AuRu2Hf3 (space group P4/mmm)
functional: r2SCAN meta-GGA
volume: 18 Å³/atom

Al2Co3Si (space group P4/mmm)
functional: HSE12
remark: doubtful
volume: 11 Å³/atom

NbTa5CN2 (space group P3m1)
functional: SCAN
remark: doubtful
density of states within about 0.2 eV of the Fermi level: 0.369 states/eV per atom

B3N2As (space group P3m1)
functional: GGA-PBEsol
resistivity at 300 K: 17 μΩ cm

ordered Cs0.5Rb0.5BiS2 (space group C2)
functional: GGA-PBEsol
remark: without LO-TO splitting
highest zone-center phonon: 297 cm-1

W3V2Ti2 (space group R-3m)
functional: SevenNet-0 (machine-learned potential)
formation energy: -0.2 eV/atom

As4Se3 (space group R-3m)
functional: r2SCAN+D3(BJ)
remark: without LO-TO splitting
highest zone-center phonon: 285 cm-1

Ti3S2Te4 (space group P3m1)
functional: vdW-DF3-opt2
density of states within about 0.2 eV of the Fermi level: 0.483 states/eV per atom

MnGa (space group P213)
functional: PBEsol+SOC
density of states within about 0.2 eV of the Fermi level: 0.859 states/eV per atom
largest spin moment on one atom: 2.854 μB
largest orbital moment on one atom, in size: 0.016 μB

Ga4Al3NP6 (space group R3m)
functional: GGA-PBEsol
remark: without LO-TO splitting
highest zone-center phonon: 590 cm-1

IrTi5 (space group Cmmm)
functional: GGA-PBEsol
remark: without LO-TO splitting
highest zone-center phonon: 278 cm-1

MoN2 (space group P-6m2)
functional: TASK
theoretical band gap: 1.1 eV